When a surface Ti atom (bonded to 5 O, and to O of the adsorbate; 1.6 Å below the adsorbate-free surface's top heavy atom; one of 2 alike) beside intact adsorbed Si(nPr)(OMe)3 on anatase TiO₂(001) hydroxylated to 4.7 terminal OH groups/nm² (0.78 nm⁻² coverage) is calculated with HSE06 ΔSCF on r2SCAN+rVV10 geometries (remark: its lab check passed, but had no case like this; the real surface's full reconstruction is left out; less sure, as electrons probably drifted into a level that the hole pulls down; less sure for a transition metal in a compound), the Ti 2p3/2 CLS relative to the substrate component is -0.10 eV.
When a surface Ti atom (bonded to 5 N, and to Cl and Ti of the adsorbate; level with the adsorbate-free surface's top heavy atom) beside the adsorbed product of the step TiCl4 → TiCl3* + Cl* on bare TiN (100) substrate (0.86 nm⁻² coverage) is calculated with r2SCAN ΔSCF on r2SCAN+rVV10 geometries (remark: its lab check passed, but had no case like this; not fully relaxed in its magnetic state; the product may have lower forms), the Ti 2p3/2 CLS relative to the substrate component is -0.10 eV, the Ti 2p3/2 core-level shift excluding final-state screening, relative to the same line of the substrate is -0.10 eV and the Ti 2p3/2 XPS shift due to final-state effects, measured from the substrate's own peak is 0.00 eV.